Computed values

optPBE-vdW predicts that Ga4Fe6Si3Ge5 (space group Amm2, no. 38) has a theoretical Eg of 0.00 eV.
LDA gives the (010) surface of ZrAgAl (space group Cmcm) (8.0 Å film) (remark: doubtful: it includes the strain energy of another functional's geometry) a γ_surf of 1.90 J/m^2.
PBEsol gives the (100) surface of CaPt2Ga2 (space group I4/mmm) (6.1 Å film) (remark: doubtful) a mean density of states in a window of roughly ±0.2 eV centred on EF of 0.373 states/eV per atom.
When Nb3S4 (P63/m) is measured, a = 9.581, c = 3.375 Å (hexagonal). r²SCAN predicts that Nb3S4 (space group P63/m) has a cell parameter a of 9.618 Å, a c-axis lattice parameter of 3.395 Å, a ρ of 4.969 g/cm3, an average nearest-neighbor distance of 2.477 Å and an average nearest-neighbor distance around Nb (CN = 8) of 2.621 Å.